DFT results

| formula | space group | system | method | remark | result |
|---|---|---|---|---|---|
| amorphous In-Zn oxide (In:Zn = 1:2) | - | O atom (neighbours Zn at 1.95 Å (which has 4 O), Zn at 2.00 Å (4 O), In at 2.06 Å (6 O), In at 2.31 Å (5 O)), defect-free, quenched sample 1, 1 eV broadening, energy scale calibrated to ZnO's measured peak | LAK with a full core hole on r²SCAN geometries | not checked against measurements; a learned potential made the glass | peak cross-section of the O K-edge absorption (1st of 3 peaks) 0.70 Mb; peak cross-section of the O K-edge absorption (2nd of 3 peaks) 0.87 Mb; peak cross-section of the O K-edge absorption (3rd of 3 peaks) 0.96 Mb |
| SiO2(101) (α-cristobalite, 4.9 single silanols/nm²) | - | band of the Si-O stretch of OH bonded to Si (mixed with the motion of the slab's own bonds; the lower in wavenumber of 2 such; 2 modes per cell) at the reacting site after the step O-H* + SiMe3(NEt2) → O-SiMe2(NEt2)* + CH4, 1.6 nm² cell | rev-vdW-DF2 | such values missed their lab check in r2SCAN+rVV10; the product may have lower forms | harmonic wavenumber (intensity-weighted mean) 883 cm-1 |
| hydroxyl-covered (0001) face of hexagonal La2O3 with an areal density of 10.0 OH nm⁻² | - | reaction O-H* + Zr(NEtMe)4 → O-Zr(NEtMe)3* + HNEtMe (first ligand exchange), 1.20 nm² cell | r²SCAN+rVV10 | this method missed its lab check on barriers; crowded by its periodic images; includes a rearrangement after desorption | overall barrier (largest rise from any state to a later one, desorption included) 0.21 eV |
| gas-phase formation of TiHCl3 and SiHCl2CH3 from Ti(CH3)Cl3 and SiH2Cl2 via ligand exchange | - | - | transition-state theory with Eckart tunneling on r²SCAN-D4//ωB97X-D3(BJ) | not checked against measurements | log10 of the rate constant in cm³ molecule⁻¹ s⁻¹ (100 °C, high-pressure limit) -29.6; log10 of the rate constant in cm³ molecule⁻¹ s⁻¹ (200 °C, high-pressure limit) -26.7; log10 of the rate constant in cm³ molecule⁻¹ s⁻¹ (300 °C, high-pressure limit) -24.8; log10 of the rate constant in cm³ molecule⁻¹ s⁻¹ (400 °C, high-pressure limit) -23.5 |
| hydroxylated rutile SnO2(110) with 4.7 terminal and 4.7 bridging OH per nm² | - | C atom (in C2H5Zn; bonded to 2 H, C and Zn) of the adsorbed product of the step O-H* + ZnEt2 → O-ZnEt* + C2H6, coverage 0.78 per nm² | HSE06 ΔSCF on r²SCAN+rVV10 geometries | its lab check passed, but had no case like this; the product may have lower forms | core-level C 1s binding energy (from the vacuum level of the adsorbate-free surface, calibrated to one measured line) 288.77 eV |
| acid hydrolysis of the Ge-H bond of GeH2(SiH3)-H (a cluster model of SiGe) with H3O⁺ in aqueous solution | - | 3 further explicit waters, etchant at 1 mol/L, direct path with no adduct | r²SCAN-D4/SMD//B3LYP-D4 | this method missed its lab check | Gibbs energy of the reactant complex relative to the separated reactants (25 °C) 33.8 kJ/mol; Gibbs energy of the transition state relative to the separated reactants (Ge-O forms, Ge-H breaks and 2 H transfers, 25 °C) 135.5 kJ/mol; Gibbs energy of the product complex relative to the separated reactants (25 °C) 28.1 kJ/mol |
| [Pb(C6H6O7)(H2O)5] species in an aqueous medium | - | distorted pentagonal pyramidal, singlet, ligand bound by 1 carboxyl O, protonated at alcohol O and carboxyl O; ligand, in any protonation state: citrate | ωB97M-V/SMD//B3LYP-D4 with no outer waters | - | HOMO energy -10.052 eV; LUMO energy (may be a diffuse state) 0.625 eV; continuum solvation energy -244.7 kJ/mol; dipole moment 25.10 D |
| the aqueous cleavage of the Zr-O bond of Zr(OH)3-OZr(OH)3 (a cluster model of ZrO2) by water | - | 1 further explicit water, in pure water, hydrolysis | PBE0-D3(BJ)/SMD//B3LYP-D4 | this method missed its lab check; the metal has fewer neighbors than in many solids, so may react far more easily than its film; the metal may hold too few waters; ωB97M-V's barriers on metals are below measured ones; forms with a further bridge, which can be much lower, were left out | Gibbs energy barrier at 25 °C (largest rise from the reactants or any minimum reached first) 45.9 kJ/mol; log10 of the Eyring rate per bond in s⁻¹ (25 °C, in pure water) 4.7 |
| InGaAs2 | - | PKA on the As sublattice, CuAu-ordered zinc blende structure, bonded to 2 Ga and 2 In, 144-atom cell at 0 K, kicked about 3° off [111], 70° from pointing at a bonded neighbour, on a line that passes 2.2 Å from the As atom 3.3 Å ahead, one trajectory after a recoil of 9.95 eV | r²SCAN molecular dynamics | - | closest Ga-In approach in the cell 2.80 Å; closest In-In approach in the cell 2.74 Å |
| corundum (aluminum(III) oxide) | - | Co_Al, net spin 1 μB at charge +1 and 0 μB at charge 0 | DD-r²SCAN | a lower electronic state was found; such values missed their lab check | relaxation energy (charge +1, from the geometry of charge 0) 0.91 eV; Huang Rhys factor (charge +1, from the geometry of charge 0) 10; effective phonon energy (charge +1, along the +1/0 configuration coordinate) 82 meV; relaxation energy (charge 0, from the geometry of charge +1) 0.96 eV; Huang Rhys factor (charge 0, from the geometry of charge +1) 10; effective phonon energy (charge 0, along the +1/0 configuration coordinate) 85 meV |
| OH⁻-mediated Si–Si scission of SiF3-SiF3 (a cluster representing silicon) in aqueous medium | - | 3 further explicit waters, etchant at 1 mol/L, associative path | ωB97M-V/SMD//B3LYP-D4 | this method missed its lab check; the vibrations don't confirm a saddle | electronic energy of the third transition state relative to the separated reactants (Si-O forms) -162.5 kJ/mol |
| C_O+F near the a-SiO2/a-InGaZnO4 interface (model 2) | - | 6.6 Å into the amorphous InGaZnO4 from interface 1 | TASK | one site in one model; includes a wider rearrangement of the stack; an unsure charge correction; the same calculation in HSE06 missed its lab check | transition level above valence band of amorphous InGaZnO4 (+5/+3) 1.45 eV |
| water attack on cluster-modeled SiGe (Ge(SiH3)(OH)2-SiH3) with Ge-Si bond rupture in aqueous solution | - | 2 further explicit waters, in pure water, a second alternative to the lowest path found, direct path with no adduct | ωB97M-V/C-PCM//B3LYP-D4 | this method missed its lab check; ωB97M-V's barriers for Ge and SiGe are far above those from measured etch rates | Gibbs energy barrier at 25 °C (largest rise from the reactants or any minimum reached first) 166.2 kJ/mol |
| amorphous Ga-Zn-O with Ga:Zn = 5:1 | - | O atom (bonded to 3 Ga; 3.82 Å from the defect) at interstitial H (charge -1; as H on metal; nearest metals Zn at 1.6 Å, Ga at 1.7 Å, Ga at 3.0 Å, Ga at 3.1 Å and Ga at 3.6 Å) | LAK on r²SCAN geometries | such values missed their lab check; a learned potential made the glass; usually not the lowest form at this charge | quadrupole coupling C_Q of ¹⁷O 5.30 MHz |
| β-Si3N4(0001) surface terminated with 6.0 NH2 and 6.0 NH per nm² | - | band of the symmetric N-C stretch of CH3 bonded to N (2 modes per cell) at the reacting site after the step N-H* + HfCp(NMe2)3 → N-Hf(C5H5)(NMe2)2* + HNMe2, 1.5 nm² cell | rev-vdW-DF2 | not checked against measurements; the product may have lower forms | infrared intensity (per cell, field normal to the surface) 11 km/mol |
| CH2CCHCO on Al/Ru-terminated RuAl(110) | - | - | r²SCAN+rVV10//rev-vdW-DF2 | the same calculation in rev-vdW-DF2 missed its lab check; the slab's lower magnetic state isn't used | formation energy (against CH4(g), H2O(g) and H2(g)) 4.62 eV |
| aluminium nitride (AlN) | - | C_Al, net spin 1 μB at charge 0 and 0 μB at charge -1 | DD-r²SCAN | such values missed their lab check | vertical emission energy if radiative (electron capture at charge 0) 0.29 eV; vertical photoionization energy (electron release from charge -1) 3.83 eV; vertical emission energy if radiative (hole capture at charge -1) 2.81 eV; vertical photoionization energy (hole release from charge 0) 6.36 eV |
| CoSi2(111) (bare, Si-Co-Si termination) | - | surface Co atom (bonded to H and 7 Si, and to B of the adsorbate; 0.4 Å below the adsorbate-free surface's top heavy atom) beside intact adsorbed BH3, coverage 0.91 per nm² | r²SCAN ΔSCF on r²SCAN+rVV10 geometries | its lab check passed, but had no case like this; its calibration, in a metal, may not carry over | core-level Co 2p3/2 binding energy (from the Fermi level, calibrated to one measured line) 778.47 eV |
| reaction Ru(PhEt)(chd)* → Ru(cyclo[C(CHCH3)CHCHCHCHCH])(chd)* + H* on Ru(10-11) | - | PhEt: ethylbenzene, chd: 1,3-cyclohexadiene | harmonic transition-state theory on r²SCAN+rVV10//rev-vdW-DF2 | the same calculation in rev-vdW-DF2 missed its lab check on barriers; an adsorbate's ring lies on the surface, and has nearly left its metal | log10 of the backward rate constant in s⁻¹ (300 °C, per site at unit coverages) -22.9 |
| gas-phase reaction between Pt(CH3)2(CO)2 and SiHCl yielding the insertion product Pt(SiHClCH3)(CH3)(CO)2 | - | - | ωB97X-D3(BJ) | - | Pt-C distance (broken bond, in the product) 3.51 Å; Pt-C Mayer bond order (broken bond, in the product) 0.00; Pt-Si distance (new bond in the product) 2.35 Å; Pt-Si Mayer bond order (new bond in the product) 0.83; Si-C distance (new bond in the product) 1.87 Å; Si-C Mayer bond order (new bond in the product) 1.13 |
| single adsorbed titanium atom on (111)-oriented gold strained 1.5% in biaxial tension | - | - | r²SCAN+rVV10 | - | energy change on exchange with a surface atom -1.300 eV |
| GaN(10-10), with one NH2 on each top Ga and one H on each top N | - | C atom (in C5H7O2, which has no bond to the surface; bonded to H and 2 C) of reacted acetylacetone (enol) (split into C5H7O2 (with no bond to the surface) and H (on N)), coverage 1.01 per nm² | r²SCAN on r²SCAN+rVV10 geometries | other products may be lower | Bader charge of C (ground state) -0.09 e; Bader charge of C (with the core hole, counting its charge) -1.26 e; adsorbate's gain of Bader electrons with the core hole (which overstates the charge transfer) 0.11 |
| MgZn3Se4 | P-43m | W_Mg, an ordered alloy, in the growth that favours it most, with chemical potentials relative to the elements of 0 eV for W and -2.03 eV for Mg | r²SCAN with HSE06 band edges | an unsure finite-size correction; not checked against measurements | formation energy with Fermi level at valence band top (charge +3) 0.36 eV |
| layered hexagonal Al0.67Sc0.33N alloyed with Zn and Hf (2.08% and 2.08% of the cation sublattice, respectively), flat layers imposed | - | stress-free, one quasi-random Al30Sc16HfZnN48 cell | HSE06 on r²SCAN+rVV10 geometries | this method missed its lab check | theoretical band gap (counting any defect levels) 2.8 eV |
| a-InGaZnO (In:Ga:Zn = 2:1:2) | - | O atom (bonded to 1 In, 1 Ga and 2 Zn at 1.84 to 2.33 Å), defect-free, quenched sample 5 | r²SCAN with semicore states | such values missed their lab check; a learned potential made the glass | quadrupole coupling C_Q of ¹⁷O 4.11 MHz |
| amorphous In-Zn-O with In:Zn = 1:1 | - | O atom (bonded to 1 In and 2 Zn; to 2 In and 2 Zn without the defect; 2.84 Å from the defect) at an O vacancy with one H 3.4 Å away (charge -1; as H on metal; the missing O was bonded to 3 In and 1 Zn; the metals nearest to the vacant site are Zn at 1.6 Å, In at 1.9 Å, In at 1.9 Å, In at 2.8 Å and In at 3.4 Å) | LAK on r²SCAN geometries | such values missed their lab check; a learned potential made the glass; it may ionize in a larger cell; metals trap two of the electrons, and in HSE06 such forms are almost never as stable as charge +1 | quadrupole coupling C_Q of ¹⁷O 5.05 MHz |
| wurtzite AlN co-doped with Mg (16.7% of cation sites) and Si (16.7% of cation sites) | - | (0001) film at +1% biaxial strain, one quasi-random Al32Mg8Si8N48 cell, uniform polarization reversal through the layered hexagonal structure | r2SCAN | not checked against measurements | switching barrier 371.5 meV per formula unit; energy of the reversed state relative to the start, with the dopants left in place 1.2 meV per formula unit; spontaneous polarization (half the charge switched along c) 129.6 μC/cm² |
| rs-ZnO with 4.17% La and 2.08% charge-compensating vacancies on the cation sites | - | stress-free, one quasi-random Zn45La2O48 cell | HSE06 on r²SCAN+rVV10 geometries | not checked against measurements | highest filled level relative to the wurtzite phase's (aligned at the anions) 0.01 eV; lowest empty level relative to the wurtzite phase's (aligned at the anions) 0.21 eV |
| amorphous In-Ga-O with In:Ga = 1:1 | - | O atom (bonded to 2 In and 1 Ga; 3.17 Å from the defect) at an O vacancy with one H 2.1 Å away (charge -1; as H on metal; the missing O was bonded to 1 In and 2 Ga; the metals nearest to the vacant site are Ga at 1.4 Å, In at 1.7 Å, Ga at 2.5 Å, Ga at 3.4 Å and Ga at 3.4 Å) | r2SCAN | not checked against measurements; a learned potential made the glass; the structure isn't a minimum in HSE06; metals trap two of the electrons, and in HSE06 such forms are almost never as stable as charge +1; without the cell's charged background, about 0.2 eV higher per unit of positive charge; with the core hole its sign may differ | initial-state O 1s binding-energy shift (relative to its element's mean in the defect-free film) -0.43 eV; initial-state O 1s binding-energy shift (relative to the same atom without the defect) -0.11 eV |
| Ga at the As site near the cation-terminated In0.5Ga0.5As(001) interface with Al2O3 on top | - | 4.7 Å into the In0.5Ga0.5As from interface 2, the lower cation-terminated (001) face of In0.5Ga0.5As against Al2O3, at a site bonded to 2 Ga + 2 In | TASK | one site in one model; one charge is only metastable; not converged with the cell's size; the same calculation in HSE06 missed its lab check | transition level above valence band of In0.5Ga0.5As (+2/+1) -0.51 eV; transition level above valence band of In0.5Ga0.5As (+1/0) -0.12 eV |
| molybdenum monophosphide (MoP) | P-6m2 | free-standing (0001) nanofilm (thickness 3.02 nm), 19 atomic layers, both faces Mo-terminated, with 5.5 O atoms/nm² adsorbed in an ordered layer on the top face, 300 K, current along [11-20] | PBEsol + non-self-consistent spin-orbit coupling on rescaled r²SCAN geometries | not checked against measurements | ballistic conductance per width (Fermi level shifted by -0.2 eV) 20.3 G₀/nm; ballistic conductance per width (Fermi level shifted by -0.1 eV) 21.4 G₀/nm; ballistic conductance per width (Fermi level shifted by +0.1 eV) 20.4 G₀/nm; ballistic conductance per width (Fermi level shifted by +0.2 eV) 19.7 G₀/nm |
| amorphous In-Zn-O with In:Zn = 1:3 | - | In atom (bonded to 5 O; 3.29 Å from the defect) at an O vacancy holding two H (charge +2; as one H on metal and a hydroxyl; the missing O was bonded to 1 In and 3 Zn; nearest metals In at 1.9 Å, Zn at 2.2 Å, Zn at 2.2 Å, Zn at 2.3 Å and In at 3.3 Å) | r2SCAN | not checked against measurements; a learned potential made the glass; without the cell's charged background, about 0.2 eV higher per unit of positive charge; with the core hole its sign may differ | initial-state In 1s binding-energy shift (relative to its element's mean in the defect-free film) 0.27 eV; initial-state In 1s binding-energy shift (relative to the same atom without the defect) 0.13 eV |